V2SiO5 [I41/amd], -1.5% uniaxial strain along [001] / r²SCAN / lowest q = 0 optical phonon frequency ν_opt (minus sign if imaginary): 79.80 cm^-1